Simulation summary

At the r2SCAN level, LiAcSe2 (R-3m) shows a magnetization M of 0.0 μB/atom.
At the r2SCAN level, Ruddlesden–Popper Sr3Ti2O7 shows a magnetization M of 0.0 μB/atom.
According to r²SCAN+rVV10, K2PdC2 (Fddd) has a magnetization M of 0.0 μB/atom.
According to r2SCAN, SrPd5Ge3 (Cmcm) has a magnetization M of 0.0 μB/atom.
At the r²SCAN+U+rVV10 level, ordered W0.5Mo0.5Cl3 (F222) shows a magnetization M of 0.0 μB/atom.
According to HSE06, Ag3CuF6 (I4/m) has a magnetization M of 0.0 μB/atom.
According to r²SCAN+rVV10, CrBrCl (Cmc2_1) has a magnetization M of 0.0 μB/atom.
At the r2SCAN level, Na5Li6Mg2 (P6/mmm) shows a magnetization M of 0.0 μB/atom.
At the r2SCAN level, Li2PdP (P6_3/mmc) shows a magnetization M of 0.0 μB/atom.
At the r2SCAN level, SrMgPd3Si (P-6m2) shows a magnetization M of 0.0 μB/atom.
According to r²SCAN+U, Lu2NiCoO6 (P2_1/c) has a magnetization M of 0.3 μB/atom.
According to r2SCAN, MnCo2Rh3 (P4/mmm) has a magnetization M of 0.4 μB/atom.